First-principles data

With PET-OMAD-S (machine-learned potential), we obtain for Ge<sub>2</sub>BiSb<sub>3</sub>Se<sub>8</sub> [C222] a formation energy per atom of -0.18 eV per atom.